Computed values

formula	system	method	remark	energy with respect to rutile-structured (P42/mnm) bulk and isolated gas-phase HCl and H₂O at 0 K [meV per cation]	total energy of the uncleaved crystal relative to that of bulk rutile (space group P42/mnm) [meV per cation]
a free-standing (100) film of 8 cation layers cut from anatase (I41/amd) TiO2	2×1 cell, with 2 × (O replaced by 2 Cl) on each face per 72 Å² cell	LDA on r²SCAN+rVV10 geometries	not checked against measurements; these methods wrongly put other TiO2 phases below rutile	64.5	-35.8